| Crystal | Symmetry | Case | Functional | Softest optical mode frequency at q = 0 (negative if unstable) [cm⁻¹] |
|---|---|---|---|---|
| rhombohedral TaNb4C5 | R-3m, #166 | - | PET-OMAD-S (machine-learned potential) | 83.08 |
| trigonal InGa3Se2S2 | P3m1, #156 | - | PBE+D3(BJ) | 19.92 |
| monoclinic Y2ScInN4 | P2/m, #10 | -1.5% biaxial strain in the (010) plane | PBEsol | 114.7 |
| HfZr3O8 | P-42m | - | PBEsol | 98.52 |
| cubic MgYAuPb | F-43m, #216 | +1% biaxial strain in the (001) plane | SevenNet-0 (machine-learned potential) | 47.58 |
| rutile TiO2 | - | +1.5% biaxial strain in the (001) plane | r2SCAN | 76.49 |
| tetragonal Co2HfSi2 | I4/mmm, #139 | +0.8% uniaxial strain along [001] | PBEsol | 142.9 |
| tetragonal NaCuS | P4/nmm, #129 | - | PET-OMat-S (machine-learned potential) | 78.65 |
| trigonal Te | P3121 | +2% biaxial strain in the (0001) plane, other dimensions held | r2SCAN | 77.04 |
| tetragonal Rb3BrI2 | P4/mmm, #123 | on the lattice of Cs3BrI2 | LDA | 19.62 |
| rhombohedral AlBN2 | R3m, #160 | +2% biaxial strain in the (0001) plane | SevenNet-l3i5 (machine-learned potential) | 278.7 |
| SnSiO4 | Cmmm | +2.4% biaxial strain in the (010) plane, other dimensions held | PBEsol | 168.8 |
| Pt2Ni2GeSi3 | Pm | - | PET-OMat-S (machine-learned potential) | 82.68 |
| cubic Ti6GaPb | Pm-3, #200 | - | MACE-MPA-0 (machine-learned potential) | 92.35 |
| rhombohedral InCu3O2 | R-3m, #166 | - | PW91 | 75.22 |
| rocksalt NaCl | Fm-3m, #225 | +1% uniaxial strain along [001] | revPBE | 118.0 |